With r2SCAN, we obtain for HfO2 in the orthorhombic Pbcn structure with 6.25% B on the cation sublattice and 1.56% charge-compensating vacancies on the O sublattice (relaxed lattice parameters and positions (zero stress), one Hf30B2O63 SQS, no configurational averaging) (remark: not checked against measurements) a total energy relative to the ferroelectric orthorhombic phase (Pca21) of 65.5 meV per formula unit.